DFT results

- monoclinic Sn$_{3}$Si$_{4}$C$_{3}$ (Cm), neutral Si monovacancy (next to 3 Si), 30-atom cell, from the pure elements: N12 (remark: doubtful: it includes the strain energy of another functional's geometry) formation enthalpy 0.82 eV
- monoclinic Ti$_{7}$CN$_{6}$ (C2/m), neutral Ti monovacancy (site 1 of 4), 42-atom cell, from the pure elements: DFT (LDA) (remark: doubtful: it includes the strain energy of another functional's geometry) formation enthalpy 5.31 eV
- trigonal HfZr$_{3}$S$_{4}$Se$_{4}$ (P3m1), neutral S monovacancy (next to 1 Hf and 2 Zr), 36-atom cell, from the pure elements: N12 (remark: doubtful: it includes the strain energy of another functional's geometry) formation enthalpy 2.78 eV
- orthorhombic HfFeB$_{4}$ (hafnium iron boride) (Cmmm), neutral Fe-on-B antisite (site 1 of 3), 24-atom cell, from the pure elements: rMS-RPBEl (remark: doubtful: it includes the strain energy of another functional's geometry) formation enthalpy 3.53 eV
- cubic Sr$_{2}$OsH$_{6}$ (strontium osmium hydride) (Fm$\bar{3}$m), neutral Os monovacancy, 72-atom cell, from the pure elements: DFT (PBEsol) formation enthalpy 6.36 eV
- trigonal WMo$_{2}$SnS$_{8}$ (tungsten molybdenum tin sulfide) (P3m1), neutral S monovacancy (site 2 of 8), 36-atom cell, from the pure elements: rVV10 formation enthalpy 3.32 eV
- cubic YHfCo$_{4}$ intermetallic (F$\bar{4}$3m), neutral Hf-on-Y antisite, 24-atom cell, from the pure elements: DFT (r2SCAN) formation enthalpy -0.82 eV
- monoclinic ZrTiSe$_{3}$Te (Pm), neutral Te-on-Ti antisite (next to 6 Se), 24-atom cell, from the pure elements: r2SCAN+SOC (remark: doubtful: it includes the strain energy of another functional's geometry) formation enthalpy 4.32 eV
- tetragonal Mn$_{2}$CoAl$_{3}$ intermetallic (P4/mmm), neutral Co monovacancy, 24-atom cell, from the pure elements: SevenNet-l3i5 (machine-learned potential) formation enthalpy 1.35 eV
- FrK2NbO4 (I-42m), neutral Fr interstitial, 32-atom cell, from the pure elements: hybrid DFT (HSE06) (remark: doubtful: it includes the strain energy of another functional's geometry) formation enthalpy 4.01 eV
- rhombohedral CaCoC$_{2}$O$_{6}$ (R$\bar{3}$), neutral Ca-on-Co antisite, 40-atom cell, from the pure elements: DFT (PBEsol) formation enthalpy -5.66 eV
- SrAgCrSe3 (P21/m), neutral Se-on-Ag antisite, 24-atom cell, from the pure elements: MACE-MPA-0 (machine-learned potential) formation enthalpy 1.13 eV
- monoclinic La$_{3}$Pt$_{2}$Zn$_{4}$ intermetallic (C2/m), neutral O interstitial defect, 27-atom cell, from the pure elements: DFT (PBEsol) formation enthalpy -3.93 eV
- Be2Hg2STe3 (Pmm2), neutral S-on-Te antisite (next to 2 Be), 32-atom cell, from the pure elements: MACE-MPA-0 (machine-learned potential) formation enthalpy -0.39 eV
- Ta4Nb2C3 (P3m1), neutral Ta-on-Nb antisite (site 1 of 2), 36-atom cell, from the pure elements: SCAN+rVV10 (remark: doubtful: it includes the strain energy of another functional's geometry) formation enthalpy -0.04 eV
- cubic Cu$_{5}$Sn intermetallic (F$\bar{4}$3m), neutral Cu monovacancy (16-fold site), 24-atom cell, Cu-rich: hybrid DFT (HSE06) (remark: doubtful: it includes the strain energy of another functional's geometry) formation enthalpy 0.64 eV